## CH3C(C)CHC(C)CH* + O* -> CH3C(C)CHC(C)C* + OH* on Ru (0001)
harmonic transition-state theory on RPBE//rev-vdW-DF2 results
log10 of the forward rate constant in s⁻¹ at 200 °C, per site at unit coverages: -4.0
log10 of the forward rate constant in s⁻¹ at 300 °C, per site at unit coverages: -1.0
log10 of the forward rate constant in s⁻¹ at 400 °C, per site at unit coverages: 1.1
log10(k_rev/s⁻¹) at 300 °C, per site at unit coverages: 4.6

## surface reaction cyclo[CH2CH2CH2CH2CH2CH2CHCH](ads) → cyclo[CH2CH2CH2CHCH2CH2CHCH](ads) + H(ads) on Rh(111)
harmonic transition-state theory on r2SCAN+rVV10//rev-vdW-DF2 results
remark: the same calculation in rev-vdW-DF2 missed its lab check on barriers; the slab's lower magnetic state isn't used
200 °C forward rate constant, log10(k/s⁻¹): 5.8
300 °C forward rate constant, log10(k/s⁻¹): 6.9
400 °C forward rate constant, log10(k/s⁻¹): 7.7
log10(k_rev/s⁻¹) at 300 °C, per site at unit coverages: 6.9
log10 of the reaction probability per gas-surface collision at 300 °C: 0.0

## cyclo[CCHCHCHCH](ads) + O(ads) → cyclo[CCCHCHCH](ads) + OH(ads) on Mo(111)
harmonic transition-state theory on rev-vdW-DF2 results
remark: this method missed its lab check on barriers
log10 of the forward rate constant in s⁻¹ at 200 °C, per site at unit coverages: 3.2
log10 of the forward rate constant in s⁻¹ at 300 °C, per site at unit coverages: 4.9
log10 of the forward rate constant in s⁻¹ at 400 °C, per site at unit coverages: 6.2
log10(k_rev/s⁻¹) at 300 °C, per site at unit coverages: 3.3

## reaction cyclo[C(CH3)(NCH3)N(CH3)Si]* → SiN(C(CH3)(NCH3))(CH3)* on Ir(111)
harmonic transition-state theory on RPBE//rev-vdW-DF2 results
200 °C forward rate constant, log10(k/s⁻¹): 7.4
300 °C forward rate constant, log10(k/s⁻¹): 8.3
400 °C forward rate constant, log10(k/s⁻¹): 8.9
log10(k_rev/s⁻¹) at 300 °C: 2.6